First-principles data

β-Si₃N₄, Sb substituting for N (Sb_N), charge -3, spin 1/2, on the N site with 3 Si at a mean 1.74 Å, about C1 symmetry, nucleus: Sb with 3 Si at 2.39 to 2.69 Å, part of the defect and with the most spin by r2SCAN on HSE06 geometries (remark: this charge is never the stable one) -> quadrupole coupling eQVzz/h of ¹²¹Sb 340 MHz, net spin on the atom (in its Voronoi cell) 0.246 electrons
wurtzite GaN, Sb substituting for N (Sb_N), charge +1, spin 1/2, about C1 symmetry, nucleus: Sb with 4 Ga at 2.40 to 2.48 Å, part of the defect and with the most spin by DD-PBE0 on HSE06 geometries -> quadrupole coupling eQVzz/h of ¹²¹Sb -716 MHz, net spin on the atom (in its Voronoi cell) 0.381 electrons
diamond cubic Si (space group Fd3̄m), Sb–Si defect pair (Sb_Si–Siᵢ), charge 0, spin 1/2, about Cs symmetry, nucleus: Sb with 2 Si at 2.45 to 2.47 Å, part of the defect and with the most spin by DD-PBE0 on HSE06 geometries -> quadrupole coupling eQVzz/h of ¹²¹Sb -316 MHz, net spin on the atom (in its Voronoi cell) 0.372 electrons
InGaZnO₄ (space group P2/m), Sb substituting for Ga (Sb_Ga), Ga and Zn ordered in rows, charge +1, spin 1/2, about Cs symmetry, nucleus: Sb with 5 O at 1.94 to 2.15 Å, part of the defect and with the most spin by HSE06 (remark: this charge is never the stable one) -> quadrupole coupling eQVzz/h of ¹²¹Sb 105 MHz, field-gradient asymmetry η 0.15, net spin on the atom (in its Voronoi cell) 0.294 electrons, net s spin on the atom (in its PAW sphere) 0.236 electrons, net p spin on the atom (in its PAW sphere) 0.023 electrons, net d spin on the atom (in its PAW sphere) 0.004 electrons